Computed values

Crystal & Space group & Functional & Mean distance from As to its 7 nearest neighbours [Å] & Mean distance from P to its 7 nearest neighbours [Å] \\
\hline
As$_{5}$P$_{3}$Zr$_{4}$ & #6 & GGA-PBEsol & 2.765 & 2.719 \\